crystal	symmetry	case	theory	remark	result
metathesis reaction SnCl2 + AlH(CH3)2 → SnHCl + Al(CH3)2Cl in the gas phase	-	-	ωB97M-V//ωB97X-D3(BJ)	not checked against measurements	reaction enthalpy at 298 K -25.9 kJ/mol; Gibbs energy of reaction at 100 °C and 1 bar -26.2 kJ/mol; Gibbs energy of reaction at 200 °C and 1 bar -26.4 kJ/mol; Gibbs energy of reaction at 300 °C and 1 bar -26.5 kJ/mol; Gibbs energy of reaction at 400 °C and 1 bar -26.6 kJ/mol
the reaction SiH3CH3* → SiH2CH3* + H* on Ni-terminated δ-Ni2Si(100) (axes b < a < c) precovered with 2.9 CH2CHCH2 per nm²	-	1.05 nm² cell	RPBE//rev-vdW-DF2	not checked against measurements; the layer rearranges into a higher form than its reference, and a lower one may exist	reaction energy (each species adsorbed separately) 0.04 eV
bare Co(0001)	-	reaction ZnEt2 → ZnEt* + Et* (dissociative adsorption), 0.84 nm² cell	r2SCAN+rVV10	-	zero-point correction to the reaction energy (from the separated reactants to the product) -0.04 eV
short-circuited RuO2(100)/Hf0.5Zr0.5O2(001)/RuO2(100) capacitor with a polar Pca2_1 film and O-terminated electrodes	-	8 cation planes thick, ordered alloy, rutile RuO2 strained to fit the film, abrupt single-domain model, polarization counted from cubic fluorite, with 1/2 O added for each outermost cation at its top interface	LDA on r2SCAN+rVV10 geometries	not checked against measurements; sensitive to spin	difference between the polarities in the two interfaces' mean electron barrier (polarized up minus down) 0.62 eV
reaction Al(C2H5)(Cp)* → Al(C2H5)* + (Cp)* on Al/Cu-terminated θ-CuAl2(101)	-	-	r2SCAN+rVV10//rev-vdW-DF2	this method puts whole depositions too far uphill	reaction energy (each species adsorbed separately) -0.16 eV
beta-Ga2O3	C2/m	Ir on Ga's site, in its lowest form at each charge	HSE06	the supercell may bias an open shell's anisotropy; not checked against measurements	lowest principal value of the elastic dipole (positive if it expands the crystal) (charge +2, Fermi level at the valence band top) 1.4 eV; middle principal value of the elastic dipole (positive if it expands the crystal) (charge +2, Fermi level at the valence band top) 4.3 eV; highest principal value of the elastic dipole (positive if it expands the crystal) (charge +2, Fermi level at the valence band top) 5.9 eV
wet-etch step in which aqueous F⁻ breaks the Al-N bond of the AlN cluster model Al(NH2)2(NH3)-NHAl(NH2)2(NH3)	-	1 M etchant, 3 extra explicit solvent waters, competing path to the lowest found, bond from metal to incoming group forms first	ωB97M-V/C-PCM//B3LYP-D4	this method missed its lab check; the metal has fewer neighbors than in many solids, so may react far more easily than its film; the metal may hold too few waters; ωB97M-V's barriers on metals are below measured ones; forms with a further bridge, which can be much lower, were left out	Gibbs energy barrier at 25 °C (largest rise from the reactants or any minimum reached first) 70.1 kJ/mol
a-SiOₓ (x = 1.5, Si44O66 model)	-	one He atom, at one cell's bottleneck, in a ring of 10 Si and 9 O atoms, centred 2.55 Å from the nearest atom of the undisturbed glass, closest contact He to O 2.58 Å	r2SCAN+rVV10	not checked against measurements; the glass is a bond-switching model	barrier to permeation (highest point of the easiest path through the glass, relative to the free gas) 0.04 eV; barrier to diffusion (highest point of the easiest path through the glass, relative to the lowest site) 0.08 eV; zero-point correction to the barrier to permeation 0.03 eV
bilayer of GaSe-type GaInS2 (S-Ga-In-S from the bottom) on PtSe2 in AbC AccA stacking	-	stacking sequence read from the bottom up, capital letters denote anions, lattice-matched by strain	LDA	not checked against measurements	valence band maximum relative to the vacuum above -5.885 eV; conduction band minimum relative to the vacuum above -4.684 eV
atomically adsorbed chlorine on F-covered Mo3Si(110) (Si-terminated, initial F coverage 14.8 per nm²)	-	supercell area of 1.35 nm²	RPBE//rev-vdW-DF2	the same calculation in rev-vdW-DF2 missed its lab check on clean surfaces; the surface itself rearranges; the layer has a lower arrangement that the search missed; may include a further rebuilding of the surface	adsorption energy (negative if bound) -2.44 eV
amorphous mixed oxide of indium, gallium and zinc in the atomic proportions 5:1:6	-	O atom (bonded to 3 In and 1 Zn; 3.67 Å from the defect) at interstitial H (charge -1; as a hydroxyl; nearest metals Zn at 2.6 Å, In at 2.7 Å, Ga at 2.8 Å, Zn at 2.8 Å and In at 2.8 Å)	r²SCAN	not checked against measurements; a learned potential made the glass; it may ionize in a larger cell; metals trap two of the electrons, and in HSE06 such forms are almost never as stable as charge +1; without the cell's charged background, about 0.2 eV higher per unit of positive charge; with the core hole its sign may differ	initial-state O 1s binding-energy shift (relative to its element's mean in the defect-free film) -0.11 eV; initial-state O 1s binding-energy shift (relative to the same atom without the defect) -0.13 eV
bare monoclinic-phase HfO2 (001) substrate	-	surface O atom (bonded to 2 Hf, and to Si of the adsorbate; 0.3 Å above the adsorbate-free surface's top heavy atom) beside reacted SiCl4 (split into Cl3Si (on Hf and O) and Cl (on Hf)), 0.95 nm⁻² coverage	HSE06 ΔSCF on r2SCAN+rVV10 geometries	its lab check passed, but had no case like this; the surface is metastable, as it has a lower form; includes a rearrangement of the slab; other products may be lower	core-level O 1s binding energy (from the vacuum level of the adsorbate-free surface, calibrated to one measured line) 537.35 eV; core-level O 1s binding-energy shift (relative to the substrate's own line) 1.31 eV
Ga-Zn-O in the amorphous phase (Ga:Zn at. ratio 2:1)	-	Ga atom (with a share of the trapped electrons; neighbours O at 1.93, 1.94 and 1.96 Å; nearest metal Ga at 2.58 Å; 3.93 Å from the defect) at interstitial H (charge -1; as a hydroxyl; nearest metals Ga at 2.5 Å, Zn at 2.5 Å, Zn at 2.5 Å, Ga at 3.0 Å and Ga at 3.0 Å)	r²SCAN	not checked against measurements; a learned potential made the glass; metals trap two of the electrons; includes a lasting rearrangement of the glass; without the cell's charged background, about 0.2 eV higher per unit of positive charge; with the core hole its sign may differ	initial-state Ga 1s binding-energy shift (relative to its element's mean in the defect-free film) 0.43 eV; initial-state Ga 1s binding-energy shift (relative to the same atom without the defect) 0.09 eV
Ir(111) with a quarter monolayer of O adsorbed at fcc hollows in a (2×2) pattern	-	surface Ir atom (bonded to 9 Ir, and to Cl of the adsorbate; 1.2 Å below the adsorbate-free surface's top heavy atom; one of 2 alike) beside intact adsorbed SnCl4, 0.98 nm⁻² coverage	r2SCAN on r2SCAN+rVV10 geometries	at best metastable, as a reacted form is lower	Bader charge of Ir (ground state) 0.10 e; Bader charge of Ir (with the core hole, counting its charge) -0.07 e
H2O adsorbed on Mo(110) with a precoverage of 1.7 C6H6 nm⁻²	-	supercell area of 1.75 nm²	rev-vdW-DF2	this method missed its lab check on clean surfaces; the clean surface's cell may differ in width	change in adsorption energy from the clean surface (positive if weaker) 0.05 eV
dissociation of adsorbed SiH2I2 into adsorbed SiH2I and I on Cl-covered, Si-terminated tetragonal MoSi2(112) (8.1 Cl nm⁻²)	-	supercell area of 1.24 nm²	RPBE//rev-vdW-DF2	the surface itself rearranges; the layer has a lower arrangement that the search missed; the layer rearranges into a higher form than its reference, and a lower one may exist; may include a further rebuilding of the surface; the barrier may be too low, as DFT didn't follow the whole path; the reactant is unbound in this method, so this means little	activation barrier from the adsorbed reactant 2.80 eV
amorphous In-Ga-Zn oxide (In:Ga:Zn = 4:1:1)	-	O atom (bonded to 1 In and 2 Ga; 3.75 Å from the defect) at interstitial H (charge -1; as H on metal; nearest metals Ga at 1.6 Å, Zn at 1.8 Å, In at 2.5 Å, Zn at 2.7 Å and Ga at 3.1 Å)	LAK on r2SCAN geometries	such values missed their lab check; a learned potential made the glass; usually not the lowest form at this charge; includes a lasting rearrangement of the glass	quadrupole coupling C_Q of ¹⁷O 5.53 MHz
hydroxylated monoclinic ZrO2 (001) surface with 7.5 bridging OH/nm², after uptake of 0.9 HCl/nm²	-	1.07 nm² supercell	r2SCAN+rVV10	-	mean Bader charge before the modification (surface O bonded to 1 H of the added atoms) -1.25 e; mean Bader charge after the modification (surface O bonded to 1 H of the added atoms) -1.30 e; mean length of the intact back bonds to Zr before the modification (surface O bonded to 1 H of the added atoms) 1.991 Å; mean length of the intact back bonds to Zr after the modification (surface O bonded to 1 H of the added atoms) 2.236 Å
amorphous mixed oxide of indium, gallium and zinc in the atomic proportions 10:1:1	-	O atom (bonded to 3 In and 1 Zn; 3.83 Å from the defect) at interstitial H (charge +1; as a hydroxyl; nearest metals In at 2.6 Å, Ga at 2.7 Å, In at 2.7 Å, In at 3.3 Å and In at 3.4 Å)	r²SCAN	such values missed their lab check; a learned potential made the glass; includes a lasting rearrangement of the glass	quadrupole coupling C_Q of ¹⁷O 2.43 MHz; field-gradient asymmetry η 0.29
α-cristobalite SiO2(101) with 4.9 single silanols per nm²	-	reaction O-WF5* + H2Se → O-WF4(SeH)* + HF (co-reactant's ligand exchange; following O-H* + WF6 → O-WF5* + HF; the grafted W is bonded to one O of the surface), 1.63 nm² cell	HSE06-D3(BJ)//r2SCAN+rVV10	not checked against measurements	adsorption energy before reaction (negative if bound) -0.46 eV; reaction energy (from the separated reactants to the separated products) 0.48 eV; reaction energy (from the separated reactants to the separated products, at the best site found) 0.31 eV; reaction energy (from the separated reactants to the adsorbed products, before desorption) 0.02 eV; desorption energy of the gaseous product 0.46 eV
cluster of 4 indium atoms on adsorbate-free CoSi2(111) whose surface is a Si-Co-Si trilayer	-	most stable 3D or vertical isomer	r2SCAN+rVV10	-	shortest In-In distance within the cluster 2.83 Å; shortest distance to a surface Si atom 2.60 Å; net Bader charge on the cluster 1.34 e; net Hirshfeld spin moment on the cluster 0.0 μB; adhesion energy against the free cluster frozen in this shape (positive if bound) 8.60 eV
amorphous mixed oxide of indium, gallium and zinc in the atomic proportions 1:1:4	-	O atom (of a hydroxyl; neighbours Ga at 1.87 Å (which has 4 O), Zn at 2.10 Å (4 O), Zn at 2.25 Å (4 O); H at 0.986 Å; 0.99 Å from the defect) at interstitial H (charge -1; as a hydroxyl; nearest metals Ga at 2.4 Å, Ga at 2.6 Å, Ga at 2.6 Å, Zn at 2.7 Å and Zn at 2.8 Å)	LAK on r2SCAN geometries	such values missed their lab check; a learned potential made the glass; it may ionize in a larger cell; metals trap two of the electrons, and in HSE06 such forms are almost never as stable as charge +1; includes a lasting rearrangement of the glass	quadrupole coupling C_Q of ¹⁷O 5.34 MHz; field-gradient asymmetry η 0.89
wurtzite AlN	-	Be–H complex (Be_Al–H_i), charge -1, spin 1/2, about Cs symmetry, nucleus: Al with 4 N at 1.90 to 1.92 Å and 1 H at 1.94 Å, 1.94 Å from the atom with the most spin, mean of 2 alike	DD-PBE0 on HSE06 geometries	this charge is never the stable one	quadrupole coupling eQVzz/h of ²⁷Al 1.40 MHz; net spin on the atom (in its Voronoi cell) 0.006 electrons
polar orthorhombic (Pca21) Hf0.5Zr0.5O2 with Si on 3.12% of the cation sites and Ce on 3.12% of the cation sites	-	0 GPa, one Hf15Zr15SiCeO64 quasirandom supercell, spatially uniform +P to −P switching, cross-plane oxygen motion through Pbcm	GGA-PBEsol	the same calculation in r2SCAN+rVV10 missed its lab check; real films switch at far lower fields	intrinsic coercive field from the path's steepest slope (forward) 23.5 MV/cm; intrinsic coercive field from the path's steepest slope (backward) 18.6 MV/cm